Computed values

BaSiClF5 (I4mm) by DFT-HSE06 → theoretical energy band gap 6.85 eV